monoclinic La4Fe4Si5Ge3 (space group Cm); HISS (remark: doubtful: it includes the strain energy of another functional's geometry); energy of mixing from LaFeSi2 and LaFeGe2 in the P21/m structure -16.55 meV/atom
La2Fe2SiGe3 (space group Pm); HSE (remark: doubtful: it includes the strain energy of another functional's geometry); energy of mixing from LaFeSi2 and LaFeGe2 in the P21/m structure -31.91 meV/atom